Computed values

At the r²SCAN with independent particles and HSE06's gap level, NbBO4 (space group #141) (gap: HSE06, wavelength: 400, thickness: 500) shows a spread in the absorption edge across light polarizations of 0.20 eV, an absorption coefficient at 400 nm of 0.00 per μm, a theoretical maximum solar cell efficiency for a film 500 nm thick of 0.0 %, an electronic contribution to the relative permittivity at the independent-particle level of 4.99 and an Abbe number of 27.1.